Ta2PtPd (Cmmm) by r²SCAN => electron-phonon resistivity at 300 K 14 micro-ohm cm
Mg4Cu3Ga (P4/mmm) by GGA-PBEsol => electron-phonon resistivity at 300 K 8 micro-ohm cm
ZnTi (P4/nmm) by GGA-PBEsol => electron-phonon resistivity at 300 K 31 micro-ohm cm
HfTiNbC3 (I4mm) by r²SCAN => electron-phonon resistivity at 300 K 21 micro-ohm cm
Pd2Cu3In (P-62m) by GGA-PBEsol => electron-phonon resistivity at 300 K 5 micro-ohm cm
LaCuSb (P6_3/mmc) by r²SCAN (remark: doubtful) => electron-phonon resistivity at 300 K 139 micro-ohm cm
LuZn2In (Fm-3m) by GGA-PBEsol (remark: doubtful: two programs disagree under PBEsol) => electron-phonon resistivity at 300 K 17 micro-ohm cm
La2CuZnSi2 (P-6m2) by GGA-PBEsol => electron-phonon resistivity at 300 K 151 micro-ohm cm
BaLaZn2Ga2 (P-3m1) by r²SCAN => electron-phonon resistivity at 300 K 48 micro-ohm cm
NiAu2Zn3 (P4/mmm) by GGA-PBEsol => electron-phonon resistivity at 300 K 9 micro-ohm cm
IrRh (I4_1/amd) by GGA-PBEsol => electron-phonon resistivity at 300 K 6 micro-ohm cm
ScZnGaAl (Pmmm) by GGA-PBEsol => electron-phonon resistivity at 300 K 9 micro-ohm cm
Mg3Pd4In2 (P-3m1), on the lattice of Mg3Pd4Al2 by GGA-PBEsol => electron-phonon resistivity at 300 K 8 micro-ohm cm
ZrVMo (Imma) by r²SCAN => electron-phonon resistivity at 300 K 38 micro-ohm cm
Y3CuSi2Al3 (P-62m) by GGA-PBEsol => electron-phonon resistivity at 300 K 36 micro-ohm cm
Ni3Zn3Al (R-3m) by GGA-PBEsol => electron-phonon resistivity at 300 K 15 micro-ohm cm
Sr2Cu2In (Immm) by GGA-PBEsol => electron-phonon resistivity at 300 K 29 micro-ohm cm
VW (P2_1/m) by r²SCAN => electron-phonon resistivity at 300 K 9 micro-ohm cm
OsIr3 (Cmmm) by r²SCAN => electron-phonon resistivity at 300 K 7 micro-ohm cm
Sr4Cd (Pm-3m) by r²SCAN => electron-phonon resistivity at 300 K 54 micro-ohm cm
Nb3MoAl2C2 (P3m1) by GGA-PBEsol => electron-phonon resistivity at 300 K 19 micro-ohm cm
NbTiSiGe3 (C2) by r²SCAN => electron-phonon resistivity at 300 K 19 micro-ohm cm
MgYCu2 (Fm-3m) by r²SCAN (remark: doubtful: two programs disagree under PBEsol) => electron-phonon resistivity at 300 K 26 micro-ohm cm
Ca3CuAl3Si2 (P-62m) by GGA-PBEsol => electron-phonon resistivity at 300 K 45 micro-ohm cm
La3CuN (P4/mmm) by GGA-PBEsol => electron-phonon resistivity at 300 K 43 micro-ohm cm
EuGe2-type BaSi2, at 2 GPa by GGA-PBEsol => electron-phonon resistivity at 300 K 25 micro-ohm cm
CaLuS2 (P6_3/mmc) by GGA-PBEsol => electron-phonon resistivity at 300 K 23 micro-ohm cm
CoPtW2P4 (P-3m1), on the lattice of CoNiW2P4 by r²SCAN => electron-phonon resistivity at 300 K 32 micro-ohm cm
Ti2MoGa (P4/mmm) by GGA-PBEsol => electron-phonon resistivity at 300 K 24 micro-ohm cm
W5MoN6 (P3m1) by GGA-PBEsol => electron-phonon resistivity at 300 K 52 micro-ohm cm
HfRuCoZn (F-43m) by r²SCAN => electron-phonon resistivity at 300 K 26 micro-ohm cm
Mo3C2 (R-3c) by GGA-PBEsol (remark: doubtful) => electron-phonon resistivity at 300 K 67 micro-ohm cm; vs observed: Mo3C2 (phase not stated): resistivity 49 μΩ cm (298 K)